DFT results

| compound | space group | case | functional | result |
|---|---|---|---|---|
| Mg3BN3 | P4/mmm, no. 123 | (001) in-plane biaxial strain of +3% | hybrid DFT (HSE06) | theoretical Eg 1.05 eV |
| Ca6HfSe7S | I4mm, no. 107 | - | DFT (PBEsol) | conduction-band effective mass 0.50 m₀ |
| LaPdHgGa2 | I-4m2, no. 119 | - | DFT (r2SCAN) | unit-cell edge length a 4.476 Å; unit-cell edge length c 10.46 Å; ρ_calc 9.271 g/cm3; average nearest-neighbor distance ⟨dNN⟩ 2.721 Å |
| RhPd | R-3m, no. 166 | - | DFT (r2SCAN) | unit-cell edge length a 2.725 Å; unit-cell edge length c 13.34 Å; ρ_calc 12.16 g/cm3; average nearest-neighbor distance ⟨dNN⟩ 2.723 Å |